Computed values

Within r2SCAN+rVV10, Y4As2Se3 (P63/mmc) is found to have a density of 5.08 g/cm³, an energy above competing phases of 112 meV/atom and a cohesive energy of 5.43 eV/atom.
Within DFT (r2SCAN), Mn2CuGa (P4/mmm) is found to have a density of 7.33 g/cm³, an energy above competing phases of 79 meV/atom, a cohesive energy of 3.40 eV/atom and a states at Fermi level of 0.61 per eV per atom.
hexagonal MgNi4S5 (P6_3/mmc) was studied in r2SCAN+rVV10, where its density equals 4.77 g/cm³, its energy above competing phases equals 39 meV/atom and its cohesive energy equals 4.39 eV/atom.
rhombohedral K3CaY3Te7 (R3m) was studied in r2SCAN+rVV10, where its density equals 4.50 g/cm³, its energy above competing phases equals 31 meV/atom and its cohesive energy equals 4.21 eV/atom.
Within DFT (r2SCAN), orthorhombic InW2N5 (Pbam) is found to have a density of 7.58 g/cm³, an energy above competing phases of 96 meV/atom and a cohesive energy of 5.57 eV/atom.
Within r2SCAN+rVV10, tetragonal Zn3O2Te (I4/mmm) is found to have a density of 6.86 g/cm³, an energy above competing phases of 272 meV/atom and a cohesive energy of 3.22 eV/atom.
triclinic Ba3RuP3 (P1) was studied in DFT (r2SCAN), where its density equals 5.12 g/cm³, its energy above competing phases equals 127 meV/atom, its cohesive energy equals 4.30 eV/atom and its states at Fermi level equals 0.11 per eV per atom.
monoclinic Sr2WO4S (C2/c) was studied in DFT (r2SCAN), where its density equals 4.88 g/cm³ and its cohesive energy equals 5.95 eV/atom.